DFT results

At the r2SCAN+rVV10 with HSE06 band edges level, substitutional Al on the Sn site in magnesium indium tin arsenide MgIn2SnAs4 in I-42m, #121 (at the allowed chemical potentials that minimize its formation energy) shows a formation energy with Fermi level at valence band top (charge 0) of 1.00 eV and a formation energy with Fermi level at valence band top (charge -1) of 1.03 eV.